First-principles data

1. ZnTi4C2S (space group P-6m2, hexagonal), on the lattice of V4ZnC2S: r2SCAN meta-GGA mean distance to the nearest neighbour 2.177 Å, mean distance from the Ti site to its 3 nearest neighbours 2.070 Å
2. KLi3O2 (space group Pn-3m): DFT-LDA formation energy -1.54 eV/atom
3. beta-WB (space group Cmcm, orthorhombic), +2.4% uniaxial strain along [010], other dimensions held: HISS lowest optical phonon at the zone centre (negative if imaginary) 146.6 cm⁻¹
4. Sr4SbAs (space group P4/mmm, tetragonal): HSE12 calculated band gap 0.00 eV
5. MgCdZn2S4 (space group P-42m): GGA-PBEsol volume 21.3 Å³/atom
6. AlIn4As3Sb2 (space group Imm2, orthorhombic): DFT-LDA volume 28.9 Å³/atom
7. VAlGaInAs4 (space group Pm, monoclinic): DFT-LDA largest spin moment on one atom 1.755 μB
8. Mg2Ge4Te2SSe3 (space group Cm): evGW@r2SCAN calculated band gap 0.54 eV